First-principles data

F in bcc W (at the Σ13 (510)[001] STGB), at interstitial sites, 3.91 atoms nm⁻² of solute / r²SCAN + Landauer transport (remark: this method missed its lab check on pure metals' clean boundaries; may not be converged) / added area-specific resistance vs. the undoped boundary: 1.21 fΩ m² / ASR (area-specific resistance): 2.00 fΩ m² / average electron reflection coefficient: 63.7 % / Landauer–Büttiker conductance per unit area: 0.3192 ×10¹⁵ S/m²
tantalum-containing Σ = 7 (321)[-111] symmetrical tilt boundary in face-centred cubic Cu, sitting substitutionally on Cu positions, solute excess counted as 4.18 solute atoms per nm² / r²SCAN + Landauer transport (remark: this method missed its lab check on pure metals' clean boundaries; may not be converged) / added area-specific resistance vs. the undoped boundary: 0.536 fΩ m² / ASR (area-specific resistance): 0.693 fΩ m² / average electron reflection coefficient: 44.2 % / Landauer–Büttiker conductance per unit area: 0.6382 ×10¹⁵ S/m²